Si0.5Ge0.5(100)-p(2×2) (clean, buckled dimers), recoil ejection of Si from the surface, kick along the outward normal to the Si atom, which has 3 Si-Ge bonds to the surface and lies 0.88 Å below the highest atom, 1.22 nm² cell at 0 K by PBEsol on r²SCAN geometries (remark: not checked against measurements) → energy cost of removing a neutral silicon atom with all atomic positions fixed 6.21 eV
chlorine-modified silicon (100) (starting surface: clean, p(2×2) asymmetric dimers, amount added: 1.7 atoms/nm²), recoil ejection of Cl from the surface, kick along the outward normal to the Cl atom, which has 1 Cl-Si bond to the surface and is outermost, 1.18 nm² cell at 0 K by r²SCAN+rVV10 on r²SCAN geometries (remark: the same calculation in r2SCAN missed its lab check on differences between elements' cohesive energies) → energy cost of removing a neutral chlorine atom with all atomic positions fixed 4.18 eV